{"formula": "α-cristobalite SiO2(101) surface with 4.9 single silanol groups per nm²", "case": "band of the N-H stretch of NH bonded to Mo and N (mixed with the symmetric N-H stretch of weakly hydrogen-bonded NH2 bonded to N; one mode per cell) at the reacting site after the step O-MoCl4* + N2H4 → O-MoCl3(NHNH2)* + HCl (earlier: MoCl5 binds at O-H and loses Cl as HCl), 1.6 nm² supercell", "xc": "PBEsol", "remark": "such values missed their lab check in r2SCAN+rVV10; the product may have lower forms", "ν̃_harm [cm-1]": 3324}
{"formula": "β-Si3N4(0001) functionalized with NH2 at 6.0/nm² and NH at 6.0/nm²", "case": "band of the antisymmetric deformation of CH3 bonded to C (mixed with the antisymmetric deformation of CH3 bonded to N; 12 modes per cell) at the reacting site after the step N-H* + Mo(NtBu)2(NMe2)2 → N-Mo(NtBu)2(NMe2)* + HNMe2, 1.5 nm² supercell", "xc": "PBEsol", "remark": "such values missed their lab check in r2SCAN+rVV10; the product may have lower forms", "intensity-weighted band center in the harmonic approximation [cm-1]": 1412}
{"formula": "hydroxylated monoclinic HfO2(-111) with terminal and bridging OH densities of 2.3 and 2.3 nm⁻² respectively", "case": "band of the bend of OH bonded to two Hf (the highest in wavenumber of 3 such; one mode per cell) at the reacting site after the step O-H* + HfCl4 → O-HfCl3* + HCl, 1.3 nm² supercell", "xc": "PBEsol", "remark": "such values missed their lab check in r2SCAN+rVV10; the product may have lower forms", "ν̃_harm [cm-1]": 1151}
{"formula": "otherwise clean Si(111)-2×2 with adatoms", "case": "band of the bend of GeH bonded to three Si (mixed with the bend of SiH bonded to four Si; 2 modes per cell) at the reacting site before the step H* + H* → H2(g) (at an adatom and the nearest rest atom (Si-H and Ge-H)), 1.5 nm² cell", "xc": "r²SCAN+rVV10", "intensity-weighted band center in the harmonic approximation [cm-1]": 580, "harmonic vibrational frequency upon H-to-D isotopic substitution [cm-1]": 420}